formula; space group; case; method; adsorption energy ΔE_S calculated with HSE06+D4 [eV]; ΔE_H* − ΔE_S* at the HSE06-D4 level [eV]
Bi10Cu11Sb2S23; Pm; (001) surface; the study of adsorption in HSE06+D4 (starting from r²SCAN's structures); -0.43; 0.30